Calculated properties

Calculations on P substituting for Si at an undissociated screw dislocation in SiC (space group F-43m) (Burgers vector 1/2⟨110⟩, line along ⟨110⟩, core structure: glide set, reconstructed with a double period, one defect per 12.3 Å of line) with dielectric-dependent r2SCAN hybrid on r2SCAN geometries (remark: the same calculation in r2SCAN missed its lab check in Si) yield a defect–dislocation binding energy for q = +1, positive for attraction of 0.55 eV.
With dielectric-dependent r2SCAN hybrid on r2SCAN geometries, we obtain for In substituting for Si at the 30° Shockley partial in Si (space group Fd-3m) (Burgers vector 1/6⟨112⟩, line along ⟨110⟩, glide plane (111), core structure: glide set, with its core atoms paired along the line, one defect per 15.4 Å of line) (remark: the same calculation in r2SCAN missed its lab check) a defect–dislocation binding energy for q = -1, positive for attraction of 0.52 eV.
With HSE06 on r2SCAN geometries, we obtain for beryllium on the gallium sublattice at the As-core 90° Shockley partial dislocation in GaAs (space group F-43m) (Burgers vector 1/6⟨112⟩, line along ⟨110⟩, glide plane (111), core structure: glide set, with the double-period reconstruction, one defect per 16.0 Å of line) (remark: the same calculation in r2SCAN missed its lab check in Si; includes the potential of a charged line, which depends on the cell) a defect–dislocation binding energy at E_F = E_V + 0.25 eV, positive for attraction of 0.41 eV and a defect–dislocation binding energy at E_F = E_V + 1.11 eV, positive for attraction of 0.41 eV.
Calculations on the Ta vacancy at the 1/2⟨111⟩ 71° mixed dislocation in Ta (space group Im-3m) (1/2⟨111⟩(110) slip system, dislocation line along ⟨111⟩, one defect every 8.5 Å along the dislocation) with RPBE on PBEsol geometries (remark: the same calculation in r2SCAN missed its lab check) yield a dislocation binding energy E_b (E_b > 0 means attraction) of 1.85 eV.
With HSE06 on r2SCAN geometries, we obtain for Mg_i at a perfect screw dislocation on the basal plane of GaN (space group P6_3mc) (Burgers vector 1/3⟨11-20⟩, line along ⟨11-20⟩, core structure: shuffle set, in the middle of a six-membered ring, one defect per 12.7 Å of line) (remark: the same calculation in r2SCAN missed its lab check in Si) a defect–dislocation binding energy at midgap E_F, q = 0 at the core and q = +2 in the bulk, positive for attraction of 1.51 eV and a defect–dislocation binding energy for q = +2, positive for attraction of 1.33 eV.
Calculations on Co interstitial at the Lomer dislocation in Ge (space group Fd-3m) (Burgers vector 1/2⟨110⟩, line along ⟨110⟩, glide plane (001), core structure: 5/7 ring, one defect per 16.1 Å of line) with HSE06 on r2SCAN geometries (remark: the same calculation in r2SCAN missed its lab check in Si; an electronic state is unsure; the crystal between the cell's cores is strongly sheared) yield a defect–dislocation binding energy for q = +1, positive for attraction of 0.11 eV and a defect–dislocation binding energy for q = 0, positive for attraction of 0.86 eV.
Calculations on Ag on W's site at the 1/2⟨111⟩ 71° mixed dislocation in W (space group Im-3m) (Burgers vector 1/2⟨111⟩, line along ⟨111⟩, glide plane (110), one defect per 8.2 Å of line) with r2SCAN on PBEsol geometries (remark: this method missed its lab check) yield a dislocation binding energy E_b (E_b > 0 means attraction) of 1.12 eV.
Calculations on substitutional Cr on the Cu site at the 1/2⟨110⟩ edge dislocation in Cu (space group Fm-3m) (1/2⟨110⟩(111) slip system, dislocation line along ⟨112⟩, one defect every 8.7 Å along the dislocation) with r2SCAN on PBEsol geometries (remark: this method missed its lab check) yield a dislocation binding energy E_b (E_b > 0 means attraction) of 0.19 eV.